Simulation summary

[r²SCAN+rVV10] a parallel bilayer of GaSe-type GaTe sliding from AbbA BccB to AbbA CaaC stacking, sites lettered from the bottom, anions in capitals (remark: not checked against measurements; the shear stress is rough): ideal interlayer shear strength = 265 MPa